Simulation summary

cubic Na2 Nb1 O6 Ru1 (Fm-3m) by r²SCAN -> net magnetic moment μ 0.00 Bohr magnetons per atom
CsF3 (R-3m) by r²SCAN+rVV10 -> crystallographic density D_x 4.26 g/cc, energy relative to competing phases -37 meV atom⁻¹, E_coh 2.50 eV/atom
Y3Sc2Al3O12 (Ia-3d) by DD-r²SCANH with spin-orbit coupling -> calculated VBM–CBM gap 7.44 eV [observed: band gap 6.0 eV (garnet, 298 K)]
IrBe (Pm-3m) by GGA-PBE -> net magnetic moment μ 0.00 Bohr magnetons per atom
tetragonal Cu1 Ge2 Li2 Ni3 (P-4m2) by r²SCAN -> modulus of rigidity 49 GPa, elastic modulus 132 GPa
trigonal Cl2 O6 Tc1 V2 (P-3m1) by HSE -> E_g (HSE06) 1.94 eV
B2O2NH (Cc) by an optimally tuned hybrid -> calculated VBM–CBM gap 8.86 eV
monoclinic Be1 Cd2 Li3 P3 (Cc) by HSE -> calculated VBM–CBM gap 1.86 eV
monoclinic Ba3 Co3 O8 (P2_1/m) by r²SCAN+U -> calculated lowest direct bandgap 1.16 eV
monoclinic Bi3 Na3 O8 (P2/m) by r²SCAN+D3 -> calculated lowest direct bandgap 1.82 eV
tetragonal Mg1 Sn2 Y2 (P4/mbm) by r²SCAN -> net magnetic moment μ 0.00 Bohr magnetons per atom
orthorhombic iodine monobromide (IBr) (Cmcm) by derived from diffusion Monte Carlo on cohesion (with LDA's fixed nodes, against r²SCAN+rVV10) -> cohesive-energy reduction from diffusion quantum Monte Carlo 0.19 eV/atom